Calculated properties

Formula	Case	Theory	Remark	ΔE_f w.r.t. 0.875 BaTiO3 + 0.125 NaTaO3 (both perovskite) [meV per formula unit]
perovskite BaTiO3 with 1 Na for Ba and 1 Ta for Ti in 8 formula units	one quasi-random cell, stress-free	r²SCAN+rVV10	not checked against measurements	56.0